formula  case  theory  remark  result
hydroxylated monoclinic ZrO$_{2}$(001) with 7.5 bridging OH/nm²  reaction O-H* + Ta(NMe2)5 → O-Ta(NMe2)4* + HNMe2 (first ligand exchange), 1.07 nm² cell  r2SCAN+rVV10  crowded by its periodic images  transition-state interatomic distance of the H–N bond made in the reaction 1.60 angstrom; transition-state interatomic distance of the Ta–O bond made in the reaction 2.50 angstrom; TS bond length of the O–H bond that is cleaved 1.06 angstrom; TS bond length of the Ta–N bond that is cleaved 2.19 angstrom; minimum possible magnitude of the imaginary frequency at the saddle point 59 1/cm
β-Si3N4(0001) with 6.0 NH2 and 6.0 NH per nm²  reaction N-H* + SiH2(NMe2)2 → N-SiH2(NMe2)* + HNMe2 (first ligand exchange), 1.50 nm² cell  r2SCAN+rVV10  -  TS bond length of the new H-N bond 1.37 angstrom; TS bond length of the new Si-N bond 1.86 angstrom; TS bond length of the scissile N-H bond 1.27 angstrom; TS bond length of the scissile Si-N bond 1.98 angstrom; lower limit on ν$_{i}$ of the TS imaginary mode 1290 1/cm